With EAM (force field), we obtain for CuAg3 (Pm-3m) a Debye temperature from elastic wave velocities of 252.4 K.
With GGA-PBEsol, we obtain for a neutral As vacancy defect (v_As) (site 2 of 5) in Ga3Al3As5Sb (No. 156) (relative to the pure elements, supercell of 48 atoms) an E_f of 3.6 eV.